First-principles data

Within DFT-PBEsol, cubic RhRu3 (Pm-3m) (+1% (110) biaxial strain) is found to have a DOS within ~0.2 eV of E_F of 0.972 states/eV per atom, a ⟨v_F⟩ of 6.122 10⁵ m/s, an energy relative to the unstrained structure of 5.866 meV atom⁻¹ and an average of the two in-plane principal stresses (tension taken as positive) of 6.900 GPa.
BaGe (Cmcm) was studied in DFT (LDA), where its DOS within ~0.2 eV of E_F equals 0.311 states/eV per atom, its Hill-averaged shear modulus G_H equals 17.82 GPa and its Young's modulus (Voigt–Reuss–Hill average) equals 45.96 GPa.
Within DFT-PBE, tetragonal ordered Hf0.5Ti0.5N (P4/mmm) (lattice parameters set to HfZrN2 values) is found to have a DOS within ~0.2 eV of E_F of 0.494 states/eV per atom, a ⟨v_F⟩ of 6.321 10⁵ m/s, a Hill-averaged shear modulus G_H of 129.4 GPa, a Young's modulus (Voigt–Reuss–Hill average) of 309.8 GPa, an elastic stiffness constant C11 of 346.5 GPa and an elastic stiffness constant C12 of 81.96 GPa.
trigonal Ge3Si2C (P3m1) (+2% (11-20) biaxial strain) was studied in DFT-PBEsol, where its DOS within ~0.2 eV of E_F equals 0.095 states/eV per atom, its energy relative to the unstrained structure equals 8.755 meV atom⁻¹ and its average of the two in-plane principal stresses (tension taken as positive) equals 3.857 GPa.
Within DFT-PBE, rhombohedral IrLaSr2O6 (R-3) (lattice parameters set to Ba2LaIrO6 values) is found to have a DOS within ~0.2 eV of E_F of 0.398 states/eV per atom, a spin polarization near the Fermi level of -93.97 % and a largest single-site spin moment (m_max) of 1.158 μB.
trigonal MgGeAs2 (magnesium germanium diarsenide) (P3m1) was studied in DFT-PBEsol, where its DOS within ~0.2 eV of E_F equals 0.285 states/eV per atom and its ⟨v_F⟩ equals 2.860 10⁵ m/s.
Within DFT-PBE, Co4GeSi (P-6m2) is found to have a DOS within ~0.2 eV of E_F of 1.007 states/eV per atom.
orthorhombic CdSbSnI (Pmmn) (at 0.5 gigapascals) was studied in DFT (LDA), where its DOS within ~0.2 eV of E_F equals 0.370 states/eV per atom.